DFT results

Crystal  Symmetry  Case  Method  Remark  Calculated band gap [eV]  expt.
β-uranium disilicide  -  +3% biaxial strain in (10-10), no Poisson relaxation  HSE  -  0.00  -
Cu2GeSe2Te  Imm2  -  HSE  doubtful  0.58  -
zirconium triselenide  Cmcm, orthorhombic  -3% biaxial strain in (010), no Poisson relaxation  r²SCAN+D3(BJ)  -  0.00  unstrained ZrSe3 (ZrSe3 type, P21/m): optical gap = 1.25 eV
As4S3Te3  -  sheet, -1.5% biaxial strain in its plane  GGA-PBEsol  -  0.75  -
Sn4Mg4Te3Se5  Cmm2  -  HSE  -  1.11  -
V5InC2  Immm, orthorhombic  -  BEEF-vdW  -  0.00  -
SnHfSSe3  Pm, monoclinic  at the lattice parameters of SnTiSSe3  rev-vdW-DF2  -  0.00  -
hexagonal mercuric oxide  -  (10-10) plane strained biaxially by +1.5%  PBEsol+D3  -  1.50  unstrained HgO (Pnma): band gap = 2.19 eV (photoconductivity)
red lead  Pbam, orthorhombic  +1% biaxial strain in (001), no Poisson relaxation  HSE  -  2.08  unstrained Pb3O4 (red lead, P42/mbc): band gap = 2.14 eV
HfZrTi6N8  Fmmm  -  HSE  -  0.00  -
Rb2CaSe2O8  R-3m  on the lattice of Rb2PbSe2O8  evGW0@r²SCAN  -  7.61  -
MgVN2  R-3m  spins ferromagnetic  HSE  doubtful  0.60  -